Computed values

* LaZnAs (P3m1): LDA volume 21.5 Å³ per atom
* tetragonal Cu1 Hf1 Mo1 Ti1 (P4mm): PET-OMat-S (machine-learned potential) elastic constant C44 30.50 GPa, Poisson's ratio (Hill average) 0.367, longitudinal speed of sound in a polycrystal 4.394 km/s, transverse speed of sound in a polycrystal 2.011 km/s, elastic Debye temperature 264.8 K